When the cyclo-C(CF₃)CHC(CF₃)OSiO adsorption structure on Ir(111) is calculated with r2SCAN+rVV10//rev-vdW-DF2 (remark: the same calculation in rev-vdW-DF2 missed its lab check), the formation energy with gas-phase HF, CH₄, H₂O, SiH₄ and H₂ molecules as reference is 6.55 eV.

When N loss from HCN* to give CH* and N* on the Si-terminated (101̄2) facet of TaSi₂ already carrying 7.9 Si adatoms per nm² (1.53 nm² of surface per periodic cell) is calculated with harmonic transition-state theory on r2SCAN+rVV10//rev-vdW-DF2 (remark: the same calculation in rev-vdW-DF2 missed its lab check on clean surfaces' barriers), the lg(k_fwd/s⁻¹) at 200 °C is 2.6, the lg(k_fwd/s⁻¹) at 300 °C is 4.4, the lg(k_fwd/s⁻¹) at 400 °C is 5.7 and the log₁₀ of the surface reaction probability per collision from the gas phase at 300 °C is 0.0.

When a substitutional Li impurity at the Ga site in cubic ordered Ga₀.₂₅Al₀.₇₅P [P4̄3m] (ordered phase of the alloy) is calculated with DD-RSH-CAM (remark: not converged with the cell's size), the zero-phonon line energy E_ZPL for capture of an electron by the defect with charge -1 is 1.53 eV, the lattice relaxation energy for electron capture by the -1 charge state is 0.42 eV, the avg. phonon energy (e⁻ capture at q = -1) is 38 meV, the S (Huang–Rhys, lower bound) for e⁻ capture at q = -1 is 11.0, the classical activation energy for non-radiative electron capture by a centre of charge -1 is 0.74 eV and the PL peak position for radiative electron capture by the -1 charge state is 1.11 eV.

We ran r2SCAN on K at an interstitial site in InN and found that its nearest-neighbour K–N distance, charge state +1 is 2.39 Å.

When P on N's site beside a vacancy of N in free-standing monolayer h-BN is calculated with r2SCAN+rVV10 (remark: depends on the cell's size; not checked against measurements), the formation energy when neutral (from black P and N2 gas) is 10.91 eV.

When Mg/Mo co-doped rocksalt GaN with 6.25% Mg and 2.08% Mo on the cation sites (fully relaxed, single Ga₄₄Mg₃MoN₄₈ SQS) is calculated with r2SCAN+rVV10, the CN_eff(N) is 5.9 and the average bond length of N is 2.106 Å.

When an In atom (with a share of the trapped electrons; neighbours O at 2.05, 2.16, 2.27 and 2.29 Å; nearest metal Ga at 2.57 Å; 3.15 Å from the defect) at interstitial H (charge -1; as a hydroxyl; nearest metals Ga at 2.3 Å, Zn at 2.5 Å, Zn at 2.8 Å, Ga at 2.9 Å and In at 2.9 Å) in In-Ga-Zn oxide (amorphous, 2:3:1 metal atomic ratio) is calculated with r2SCAN ΔSCF (remark: not checked against measurements; a learned potential made the glass; it may ionize in a larger cell; metals trap two of the electrons, and in HSE06 such forms are almost never as stable as charge +1; without the cell's charged background, about 0.2 eV higher per unit of positive charge), the In 3d XPS binding energy shift vs. the mean over In atoms in the defect-free film is -0.91 eV.

We ran HSE06 ΔSCF on r2SCAN geometries on the Ti–N complex (Ti_Hf–Nᵢ) in monoclinic HfO₂ (charge -1, on the O site with 3 Hf at 2.04 to 2.14 Å, atom: Ti with 7 O at 1.94 to 2.50 Å and 1 N at 1.98 Å, part of the defect) (remark: such values missed their lab check, which had only other elements) and found that its ΔEB(Ti 2p) relative to Ti_Hf (q = 0) is -1.18 eV.